Rh4As4Se3S (No. 146); DFT-LDA (remark: doubtful: it includes the strain energy of another functional's geometry); formation enthalpy -0.65 eV atom⁻¹
Pb3CdS3Se (No. 160); WC (remark: doubtful: it includes the strain energy of another functional's geometry); formation enthalpy -0.37 eV atom⁻¹
ScAgSe2 (P-3m1); GGA-PBEsol; formation enthalpy -1.10 eV atom⁻¹
Hf2CuH2 (I4/mmm); GGA-PBEsol; formation enthalpy -0.38 eV atom⁻¹
AlB3P2As2 (P3m1); rMS-RPBEl; formation enthalpy -0.11 eV atom⁻¹
Cu2PbSrO2S2 (No. 156); optB88-vdW; formation enthalpy -1.20 eV atom⁻¹
MnNb2Ti (No. 71); MACE-MPA-0 (machine-learned potential); formation enthalpy -0.10 eV atom⁻¹
GeSn2Te2Se (No. 5); r²SCAN; formation enthalpy -0.21 eV atom⁻¹